Computed values

Formula & Symmetry & Functional & Remark & Energy of mixing from SnSiO4 and SnGeO4 in the Pmn21 structure [meV/atom] \\
\hline
GeO$_{8}$SiSn$_{2}$ & #6 & RPBE & doubtful: it includes the strain energy of another functional's geometry & 2.857 \\